Ru(001) surface (Fm-3m, cubic), 9.4 Å film
functional: r²SCAN
electronic density of states near the Fermi level (within about 0.2 eV): 1.393 states/eV per atom

Ta2Nb2CN3 (C2/m, monoclinic)
functional: GGA-PBEsol
electronic density of states near the Fermi level (within about 0.2 eV): 0.307 states/eV per atom

ZrSnS2Se2 (P2/m, monoclinic), atomically thin sheet, 2 layers
functional: PBE+D3(BJ)
remark: doubtful
electronic density of states near the Fermi level (within about 0.2 eV): 0.141 states/eV per atom

LaNiZnSi (Cmmm), (100) surface, 4.2 Å film
functional: r²SCAN
remark: doubtful
electronic density of states near the Fermi level (within about 0.2 eV): 0.417 states/eV per atom

MnP-type PtGe (Pnma, orthorhombic)
functional: SCAN
electronic density of states near the Fermi level (within about 0.2 eV): 0.235 states/eV per atom

MnP-type CrP(010) surface (Pnma, orthorhombic), 6.0 Å film
functional: r²SCAN
remark: doubtful
electronic density of states near the Fermi level (within about 0.2 eV): 0.927 states/eV per atom

Ti2AlC MAX phase(10-10) surface, 8.0 Å film
functional: GGA-PBEsol
electronic density of states near the Fermi level (within about 0.2 eV): 0.691 states/eV per atom

TiMo, slab cut parallel to the (010) plane, about 12 Å thick ({110} on the underlying cubic axes), with Ta for the outermost Ti
functional: GGA-PBEsol
electronic density of states near the Fermi level (within about 0.2 eV): 1.107 states/eV per atom

W4Mo(0001) surface (R-3m, rhombohedral), 9.1 Å film
functional: GGA-PBEsol
electronic density of states near the Fermi level (within about 0.2 eV): 0.719 states/eV per atom

VO2, slab cut parallel to the (100) plane, about 11 Å thick
functional: PW91
electronic density of states near the Fermi level (within about 0.2 eV): 0.446 states/eV per atom
spin polarization ratio near the Fermi energy: 89.70 %
largest on-site spin moment: 1.242 Bohr magnetons

B2 CoGa
functional: GGA-PBE
electronic density of states near the Fermi level (within about 0.2 eV): 0.628 states/eV per atom
average band velocity magnitude at EF: 2.646 10⁵ m/s

Fe (Fm-3m, cubic)
functional: r²SCAN
remark: doubtful
electronic density of states near the Fermi level (within about 0.2 eV): 1.595 states/eV per atom
average band velocity magnitude at EF: 3.765 10⁵ m/s

Nb2GeS(010) surface (Imm2, orthorhombic), 3.5 Å film
functional: GGA-PBEsol
electronic density of states near the Fermi level (within about 0.2 eV): 0.855 states/eV per atom

FeNiTe2(11-20) surface (P-3m1, trigonal), 7.8 Å film
functional: GGA-PBEsol
remark: doubtful
electronic density of states near the Fermi level (within about 0.2 eV): 0.855 states/eV per atom

Ti2NbAl3 (P-3m1, trigonal)
functional: LDA (VWN)
electronic density of states near the Fermi level (within about 0.2 eV): 0.656 states/eV per atom

HfTi3(100) surface (Imm2, orthorhombic), 9.0 Å film
functional: revPBE
electronic density of states near the Fermi level (within about 0.2 eV): 1.037 states/eV per atom

HfTiGeSi3, slab cut parallel to the (100) plane, about 9 Å thick (on the ordered crystal's own axes)
functional: GGA-PBEsol
electronic density of states near the Fermi level (within about 0.2 eV): 0.462 states/eV per atom

NiFe(001) surface (C2/m, monoclinic), 12.8 Å film
functional: GGA-PBEsol
electronic density of states near the Fermi level (within about 0.2 eV): 0.914 states/eV per atom
spin polarization ratio near the Fermi energy: -60.17 %
largest on-site spin moment: 2.874 Bohr magnetons

Ge3C (P3m1, trigonal)
functional: BLYP
electronic density of states near the Fermi level (within about 0.2 eV): 0.188 states/eV per atom
average band velocity magnitude at EF: 4.450 10⁵ m/s

VTaC2 (R-3m), (10-10) surface, 5.3 Å film
functional: GGA-PBE
electronic density of states near the Fermi level (within about 0.2 eV): 0.498 states/eV per atom

Fe4Ni, slab cut parallel to the (100) plane, about 12 Å thick ({211} on the underlying cubic axes), with Ru for the outermost Fe
functional: PBE+rVV10L
electronic density of states near the Fermi level (within about 0.2 eV): 1.393 states/eV per atom
spin polarization ratio near the Fermi energy: -2.85 %
largest on-site spin moment: 2.450 Bohr magnetons

W2MoSi6(100) surface (C2/m, monoclinic), 15.7 Å film
functional: GGA-PBE
electronic density of states near the Fermi level (within about 0.2 eV): 0.348 states/eV per atom

CuBiOTe (P4/nmm, tetragonal)
functional: LDA
remark: doubtful
electronic density of states near the Fermi level (within about 0.2 eV): 0.077 states/eV per atom

MoGe2, slab cut parallel to the (001) plane, about 8 Å thick, with Al for the outermost Ge
functional: GGA-PBE
electronic density of states near the Fermi level (within about 0.2 eV): 0.846 states/eV per atom